| compound | symmetry | system | theory | calculated E_gap [eV] | measured |
|---|---|---|---|---|---|
| Ge9Si | R3m | +3% biaxial strain in the (10-10) plane | GGA-PBE | 0.00 | - |
| trigonal AgGaO2 | P3m1 | - | LDA | 0.00 | AgGaO2 (α, R-3m): band gap = 2.4 eV |
| rhombohedral Mg2SnSiO6 | R3 | +3.6% axial strain along [0001] at fixed cross-section | HSEsol | 4.88 | - |
| monoclinic CuCl2 | P21/c | - | PBE+D3 | 0.00 | - |
| trigonal SnPtS4 | P3m1 | - | LDA | 0.74 | - |
| anatase HfO2 | - | - | GW (G0W0@PBE) | 6.28 | HfO2 (phase not stated): band gap = 6.0 eV |
| monoclinic Pd2NiPtGe4 | Pm | - | GGA-PBEsol | 0.00 | - |
| cuprite Cu2O | - | - | LAK | 0.98 | band gap = 2.0 eV (bulk) |
| monoclinic As4SeS | Pc | - | r2SCAN+D3(BJ) | 0.00 | - |
| rhombohedral NaTaN2 | R-3m | (0001) in-plane biaxial strain of +3% | LDA | 1.43 | - |
| orthorhombic InGa2N3 | Cmc21 | - | PBE0@PBE | 2.80 | - |
| HfTi2O6 | C222 | at 4 GPa | TPSS | 4.14 | - |
| rhombohedral Ga2Al3As4Sb | R3m | (10-10) in-plane biaxial strain of +3.6%, no out-of-plane cell relaxation | GGA-PBE | 0.00 | - |
| orthorhombic Pd4S5F3 | Imm2 | 9 GPa | GGA-PBEsol | 0.00 | - |
| IrPt | R-3m | on the lattice of IrCo | r²SCAN | 0.00 | - |
| cubic Co2PtGe | Fm-3m | - | r²SCAN | 0.00 | - |